Formula & Space group & System & Functional & Result & experimental value \\
\hline
C$_5$H$_5$I$_3$GaN & P2$_1$/c, monoclinic & - & r2SCAN+D3(BJ) & formation energy -0.31 eV atom⁻¹ & - \\
CrFe$_2$Al & P4/mmm, tetragonal & - & DFT-HSE06 & lowest ω$_{opt}$(Γ) (< 0 if imaginary) 89.31 cm^-1 & - \\
MoO$_3$ & Cmcm, orthorhombic & under uniaxial strain of +1% in the [010] direction & optB88-vdW & calculated band gap 0.00 eV & unstrained MoO3 (Pnma): optical gap 3.05 eV \\
Nb$_2$Al & I4/mmm, tetragonal & - & DFT-PBEsol & elastic stiffness constant C$_{13}$ 112.2 GPa; elastic stiffness constant C$_{33}$ 248.5 GPa; elastic stiffness constant C$_{44}$ 43.75 GPa; Poisson's ratio (Hill) 0.343; isotropic aggregate V$_P$ 5.830 km/s; speed of sound (shear waves, polycrystal) 2.848 km/s & - \\